When Si replacing C near the interface between nitrided SiO₂ and the 4H-SiC(112̄0) substrate (in 4H-SiC, 2.1 Å from interface 2, site coordinated by 4 Si) is calculated with r2SCAN (remark: one site in one model; one charge is only metastable; the same calculation in HSE06 missed its lab check), the (+2/+1) charge transition level above the VBM of 4H-SiC is -0.52 eV.